First-principles data

Calculations on the vapor-phase ligand metathesis of TaBr5 with Si2H6 giving TaHBr4 and SiH3SiH2Br with transition-state theory with Eckart tunneling on PW6B95-D3(BJ)//ωB97X-D3(BJ) (remark: not checked against measurements) yield a log10 k_HPL at 100 °C (k in cm³/molecule/s) of -23.2, a log10 k_HPL at 200 °C (k in cm³/molecule/s) of -21.4, a log10 k_HPL at 300 °C (k in cm³/molecule/s) of -20.2 and a log10 k_HPL at 400 °C (k in cm³/molecule/s) of -19.3.
Calculations on SiH(CH3)3 + OH → SiH(CH2)(CH3)2 + H2O (abstraction, gas phase) with transition-state theory with Eckart tunneling on ωB97M-V//ωB97X-D3(BJ) yield a log10 k_HPL at 100 °C (k in cm³/molecule/s) of -12.8, a log10 k_HPL at 200 °C (k in cm³/molecule/s) of -12.7, a log10 k_HPL at 300 °C (k in cm³/molecule/s) of -12.7 and a log10 k_HPL at 400 °C (k in cm³/molecule/s) of -12.6.
Calculations on the gas-phase reaction MoOF4 + Si(OH)(CH3)(OSiH3)2 → MoO(OSi(CH3)(OSiH3)2)F3 + HF (second reactant: a molecular model of a silanol beside a methyl; surface modeled: a low-k organosilicate) with transition-state theory with Eckart tunneling on r2SCAN-D4//ωB97X-D3(BJ) (ωB97X-V for some structures) (remark: not checked against measurements) yield a log10 k_HPL at 100 °C (k in cm³/molecule/s) of -15.7, a log10 k_HPL at 200 °C (k in cm³/molecule/s) of -15.8, a log10 k_HPL at 300 °C (k in cm³/molecule/s) of -15.8 and a log10 k_HPL at 400 °C (k in cm³/molecule/s) of -15.8.
With transition-state theory with Eckart tunneling on ωB97M-V//ωB97X-D3(BJ), we obtain for the gas-phase ligand exchange Al(CH3CH(CH3)O)(CH3)2 + SiH3N(CH3)2 → Al(CH3CH(CH3)O)(N(CH3)2)(CH3) + SiH3CH3 (remark: not checked against measurements) a log10 k_HPL at 100 °C (k in cm³/molecule/s) of -20.0, a log10 k_HPL at 200 °C (k in cm³/molecule/s) of -19.5, a log10 k_HPL at 300 °C (k in cm³/molecule/s) of -19.1 and a log10 k_HPL at 400 °C (k in cm³/molecule/s) of -18.9.
Calculations on the gas-phase silylation reaction CuCl + SiH2Cl2 → Cu(SiHCl2) + HCl with transition-state theory with Eckart tunneling on ωB97M-V//ωB97X-D3(BJ) (remark: not checked against measurements) yield a log10 k_HPL at 100 °C (k in cm³/molecule/s) of -26.0, a log10 k_HPL at 200 °C (k in cm³/molecule/s) of -23.2, a log10 k_HPL at 300 °C (k in cm³/molecule/s) of -21.4 and a log10 k_HPL at 400 °C (k in cm³/molecule/s) of -20.1.
Calculations on MoOCl4 + CH3OH → Mo(CH3O)(OH)Cl4 (addition, gas phase) with transition-state theory with Eckart tunneling on PW6B95-D3(BJ)//ωB97X-D3(BJ) (ωB97X-V for some structures) (remark: not checked against measurements; may be far slower at low pressure) yield a log10 k_HPL at 100 °C (k in cm³/molecule/s) of -26.5, a log10 k_HPL at 200 °C (k in cm³/molecule/s) of -24.1, a log10 k_HPL at 300 °C (k in cm³/molecule/s) of -22.4 and a log10 k_HPL at 400 °C (k in cm³/molecule/s) of -21.2.
With transition-state theory with Eckart tunneling on PBE0-D3(BJ)//ωB97X-D3(BJ), we obtain for the vapor-phase conversion of Co(CO)3 into Co(SiH2Cl)Cl(CO)3 via SiH2Cl2 oxidative addition (remark: the same calculation in ωB97M-V missed its lab check on rates; may be far slower at low pressure) a log10 k_HPL at 100 °C (k in cm³/molecule/s) of -15.2, a log10 k_HPL at 200 °C (k in cm³/molecule/s) of -15.1, a log10 k_HPL at 300 °C (k in cm³/molecule/s) of -15.0 and a log10 k_HPL at 400 °C (k in cm³/molecule/s) of -15.0.
With transition-state theory with Eckart tunneling on PBE0-D3(BJ)//ωB97X-D3(BJ), we obtain for the protolytic elimination of HF from MoF6 + N2H4 to form Mo(NH2NH)F5 in the gas phase (remark: the same calculation in ωB97M-V missed its lab check on rates) a log10 k_HPL at 100 °C (k in cm³/molecule/s) of -17.7, a log10 k_HPL at 200 °C (k in cm³/molecule/s) of -16.9, a log10 k_HPL at 300 °C (k in cm³/molecule/s) of -16.3 and a log10 k_HPL at 400 °C (k in cm³/molecule/s) of -15.9.